DFT results

According to HSEsol, the (110) surface of V5Cr4 [I4/mmm] (12.3 Å film) has a computed E_gap of 0.00 eV. At the DFT (r2SCAN) level, the neutral Ar_i defect in ScZr4Se8 [R-3m] (26-atom host supercell) shows a density of states within about 0.4 eV of the Fermi energy of 0.407 states/eV per atom. According to DFT (PBEsol), the (11-20) ZrCuGa surface [P-6m2] (4.1-Å-thick slab) has a WF of 4.35 eV. At the hybrid DFT (HSE06) level, the Cu_Mg defect in CaMgS2O8 [P-3m1] (1 out of 6) shows a computed largest eigenvalue gap in the neighborhood of the Fermi level of 4.341 eV, a computed gap between the highest occupied and lowest unoccupied levels of 3.371 eV, a net spin magnetic moment per cell of 1 μ_B and a highest spin magnetic moment among all atomic sites of 0.861 μ_B. According to hybrid DFT (HSE06), Ta2NbVO10 [Pm] has an average volume per atom of 16.9 Å3/atom. According to vdW-DF-cx, LiC2H3O5 [P1] has a computed largest eigenvalue gap in the neighborhood of the Fermi level of 3.364 eV and a computed gap between the highest occupied and lowest unoccupied levels of 3.364 eV. At the DFT (r2SCAN) level, the neutral V_N defect (next to 3 Al and 1 Ga) in YGaAl6N8 [P-42m] (32-atom cell, chemical potentials of the pure elements) shows a formation energy E_f of 5.48 eV. According to HISS, the (010) ordered InGaS0.5Te2.5 surface [Cm] (8.3-Å-thick slab) has a computed E_gap of 2.35 eV. At the hybrid DFT (HSE06) level, the (11-20) SrAl2As2 surface [P6_3/mmc] (4.0-Å-thick slab) shows an IP of 3.81 eV. At the r2SCAN+D3(BJ)+SOC level, the neutral Ru_Al defect in TiRu3Al2 [P4/mmm] (24-atom cell, chemical potentials of the pure elements) (remark: doubtful) shows a formation energy E_f of 2.29 eV. According to PET-MAD-S 1.6 (machine-learned potential), the Bi_S defect (site 3 of 3) in Cu3SbS4 [Pmn2_1] (1 out of 16) has a ΔE_sub of 1.56 eV. According to hybrid DFT (HSE06), CaMnRuGe2 [I-4m2] (remark: doubtful: it includes the strain energy of another functional's geometry) has a formation energy from the elements of -0.46 eV atom⁻¹. At the rMS-RPBEl level, the (110) Mg4ScRh5 surface [P4/mmm] (4.4-Å-thick slab) shows a WF of 3.76 eV. According to vdW-DF-cx, IrRhCo2 [I-4m2] has a net magnetization of 0.61 Bohr magnetons per atom. According to HISS, TiRuCoGe [F-43m] has a net magnetization of 0.25 Bohr magnetons per atom. According to vdW-DF-cx, In2CdGa5Se6S2 [R3m] (close dopant pair) (remark: doubtful: it includes the strain energy of another functional's geometry) has a pair interaction energy (negative = attractive) of -0.253 eV. At the DFT (PBEsol) level, the (10-10) surface of MgSc4PtCu2 [R-3m] (4.0 Å film) shows a density of states within about 0.2 eV of the Fermi energy of 1.249 states/eV per atom. According to r2SCAN+SOC, the W_V defect in Cr3Si-type V3As (1 out of 24) (remark: doubtful: it includes the strain energy of another functional's geometry) has a ΔE_sub of 0.94 eV. According to rVV10, Zr3Se4Te2 [C2/m] has a frequency of the lowest Γ-point optical mode (negative values denote imaginary frequencies) of 51.42 cm⁻¹. According to r2SCAN+rVV10, CsRb2Cr3Se6 [Cm] has an average volume per atom of 25.0 Å3/atom. According to DFT (r2SCAN), a neutral As-on-In antisite (site 2 of 3) in In3Ga3AlAs7 [P1] (28-atom cell, from the pure elements) has a formation energy E_f of 2.04 eV. At the DFT (r2SCAN) level, the (100) RbK2NbO4 surface [I-42m] (5.9-Å-thick slab) shows a computed minimum direct energy gap of 3.901 eV. At the OFR2 level, Nb6CrGa2 [P31m] shows a density of states within about 0.4 eV of the Fermi energy of 0.829 states/eV per atom. According to HISS, the (100) K2Sn3Te5 surface [C2/m] (13.6-Å-thick slab) has an IP of 4.18 eV. At the r2SCAN+rVV10 level, the Br_S defect (site 1 of 5) in Sn3Pt2S10 [C2/m] (1 out of 30) shows a ΔE_sub of 0.47 eV. At the hybrid DFT (HSE06) level, the neutral Bi_Pt defect in PtBiSb [P2_13] (24-atom host supercell) shows a density of states within about 0.4 eV of the Fermi energy of 0.327 states/eV per atom. According to PBEsol+DMFT, the neutral V_Mg defect in MgMnSi [P4/nmm] (24-atom host supercell) has a largest lasting magnetic moment of any d shell in the paramagnetic regime of 1.824 μ_B and a largest instantaneous d-electron local moment of 2.537 μ_B. According to DFT (r2SCAN), the (100) surface of Au3Al2 [Pnma] (6.0 Å film) has a density of states within about 0.2 eV of the Fermi energy of 0.359 states/eV per atom. At the DFT (PBEsol) level, the (110) MoPd2Si3 surface [Pmc2_1] (9.6-Å-thick slab) shows a density of states within about 0.2 eV of the Fermi energy of 0.392 states/eV per atom. At the hybrid DFT (HSE06) level, a film, in (110) orientation, of CdSnSb2 (around 14 angstroms thick, outermost antimony swapped out for arsenic) shows a computed minimum direct energy gap of 1.000 eV. According to vdW-DF-C09, MgGeP2 [I-42d] has a computed largest eigenvalue gap in the neighborhood of the Fermi level of 1.477 eV and a computed gap between the highest occupied and lowest unoccupied levels of 1.477 eV. Experimentally, MgGeP2 (sphalerite, F-43m) has a band gap of 2.0 eV. According to PET-OMat-S (machine-learned potential), the P_S defect (site 6 of 7) in ordered W0.75Mo0.25S1.75Se0.25 [Pm] (1 out of 28) (remark: doubtful: it includes the strain energy of another functional's geometry) has a ΔE_sub of 1.37 eV.